{"formula": "YNi4Cu8", "sg": "I4/mmm", "case": "(100) surface, no spin", "xc": "r²SCAN", "surface energy σ [J m⁻²]": 1.76}
{"formula": "Cd4MgS5", "sg": "I-4, no. 82", "case": "(310) facet", "xc": "r²SCAN+rVV10", "surface energy σ [J m⁻²]": 0.78}